compound  symmetry  theory  G_VRH [GPa]  modulus of elasticity (Hill average) [GPa]  elastic tensor component C11 [GPa]  elastic tensor component C12 [GPa]  elastic tensor component C13 [GPa]  elastic tensor component C33 [GPa]
AlGa₂P₂As  P3m1, trigonal  PET-OMAD-S (machine-learned potential)  41.12  104.2  137.8  47.57  38.03  147.2